DFT results

1. Pd₆GeSi₂ (space group #189), (101̄0) slab, 22.7 Å thick: optB88-vdW (remark: doubtful: it includes the strain energy of another functional's geometry) surface energy 1.60 J/m2
2. AgCuS2 (space group P21/c), (010) surface, 7.2 Å film: PBE surface energy 0.50 J/m2
3. 6R-CaSi₂ (space group #166), (112̄0) slab, 7.7 Å thick: PET-OMat-S (machine-learned potential) surface energy 0.87 J/m2
4. In₂Al₃P₂As₃ (space group #160), (112̄0) slab, 8.2 Å thick: PBE+D3(BJ) (remark: doubtful: it includes the strain energy of another functional's geometry) surface energy 0.82 J/m2
5. Nb, (001) slab, 14.7 Å thick: r2SCAN+SOC surface energy 2.44 J/m2; vs measured: Nb (Im-3m): mean surface energy 2.21 J/m² (at melting point, in vacuum, zero creep)
6. B2 RuTi (space group #221), (110) slab, 4.3 Å thick: PET-OMAD-S (machine-learned potential) surface energy 2.42 J/m2
7. CdZn₂S₃ (space group #119), (100) slab, 7.9 Å thick: PBE surface energy 0.38 J/m2
8. Sn₂PbSi (space group #160), (112̄0) slab, 6.7 Å thick: PBE+SOC (remark: doubtful: it includes the strain energy of another functional's geometry) surface energy 0.56 J/m2
9. Ge₃C (space group #160), (112̄0) slab, 3.6 Å thick: r2SCAN (remark: doubtful: it includes the strain energy of another functional's geometry) surface energy 0.54 J/m2
10. HfTiSi₄ (space group #22), (110) slab, 4.2 Å thick: PBE (remark: doubtful: it includes the strain energy of another functional's geometry) surface energy 1.85 J/m2
11. Mg3SSe2 (space group P-3m1), (10-10) surface, 13.1 Å film: r2SCAN surface energy 1.11 J/m2
12. HfTaN₂ (space group #187), (112̄0) slab, 4.5 Å thick: PET-OMAD-S (machine-learned potential) surface energy 2.45 J/m2
13. Cs₂NaScF₆ (space group #225), (110) slab, 12.1 Å thick: rSCAN (remark: doubtful: it includes the strain energy of another functional's geometry) surface energy 0.43 J/m2
14. Hf₂CoAuSn₂ (space group #160), (112̄0) slab, 6.6 Å thick: LDA (remark: doubtful: it includes the strain energy of another functional's geometry) surface energy 2.14 J/m2
15. Au, (111) slab, 14.4 Å thick: EAM (force field) surface energy 1.20 J/m2; vs measured: Au (fcc, Fm-3m): mean surface energy 1.4 J/m²
16. pyrite-type PdSe₂, (110) slab, 9.0 Å thick: PBEsol surface energy 0.67 J/m2
17. TiSiN₂O (space group #9), (010) slab, 8.7 Å thick: PBEsol surface energy 1.59 J/m2
18. hexagonal NiSe (space group P63/mmc), (10-10) surface, 9.5 Å film: r2SCAN surface energy 0.53 J/m2
19. InN (space group F-43m), (110) surface, 8.9 Å film: PET-OMat-S (machine-learned potential) surface energy 1.31 J/m2
20. baddeleyite (ZrO₂), (001) slab, 5.2 Å thick: RPBE (remark: doubtful: it includes the strain energy of another functional's geometry) surface energy 0.88 J/m2; vs measured: ZrO2 (monoclinic, P21/c): mean surface energy 1.9 J/m² (surface enthalpy, derived from experimental data)
21. WMoSi₄ (space group #12), (100) slab, 15.6 Å thick: PBEsol surface energy 2.73 J/m2
22. Ca₂N (space group #166), (112̄0) slab, 7.1 Å thick: r2SCAN (remark: doubtful: it includes the strain energy of another functional's geometry) surface energy 0.91 J/m2
23. AgIn (space group #156), (112̄0) slab, 4.9 Å thick: optB88-vdW (remark: doubtful: it includes the strain energy of another functional's geometry) surface energy 0.63 J/m2
24. beta-Si3N4 (space group P63/m), (0001) surface, 4.4 Å film: revPBE (remark: doubtful: it includes the strain energy of another functional's geometry) surface energy 2.61 J/m2; vs measured: Si3N4 (phase not stated): mean surface energy 1.8 J/m² (clean powder surface)
25. Sn₄Ge₃ (space group #12), (001) slab, 6.1 Å thick: r2SCAN (remark: doubtful: it includes the strain energy of another functional's geometry) surface energy 0.21 J/m2
26. rutile HfO2 (space group P42/mnm), (100) surface, 4.8 Å film: PBEsol surface energy 1.34 J/m2
27. L21 MnNi₂Ge, (110) slab, 4.0 Å thick: MACE-MPA-0 (machine-learned potential) surface energy 1.29 J/m2
28. HfSiO₄ (space group #65), (010) slab, 13.1 Å thick: PBEsol (remark: doubtful: it includes the strain energy of another functional's geometry) surface energy 1.34 J/m2
29. rutile-type SiO₂, (001) slab, 5.4 Å thick: PBEsol (remark: doubtful: it includes the strain energy of another functional's geometry) surface energy 1.88 J/m2; vs measured: SiO2 (phase not stated): mean surface energy 0.3 J/m²
30. PtCuAl₄ (space group #97), (100) slab, 6.1 Å thick: PBE (remark: doubtful: it includes the strain energy of another functional's geometry) surface energy 1.34 J/m2
31. ZnSnAsSb (space group #160), (112̄0) slab, 8.5 Å thick: PET-OMat-S (machine-learned potential) surface energy 0.42 J/m2
32. beta-Sn₃N₄ (space group #176), (0001) slab, 5.2 Å thick: PBE+D3 (remark: doubtful: it includes the strain energy of another functional's geometry) surface energy 1.71 J/m2